LDA run on polar o-HfO2 with 6.25% of the cations replaced by Lu and 1.56% of the O sites left vacant as compensation, polar-phase (111) in-plane lattice, ε∥ = +2%, this phase in its lowest-energy epitaxial orientation, single quasirandom Hf30Lu2O63 supercell (remark: not checked against measurements) finished: energy relative to the polar orthorhombic Pca2_1 film = 0.0 meV per formula unit
LDA run on tetragonal (P42/nmc) ZrO2 with uncompensated vacancies on 1.56% of the O sites, clamped to the polar phase's (001) plane at 0% biaxial strain, in its own lowest orientation, Zr32O63 cell (remark: the same calculation in r2SCAN+rVV10 missed its lab check) finished: energy relative to the polar orthorhombic Pca2_1 film = 21.4 meV per formula unit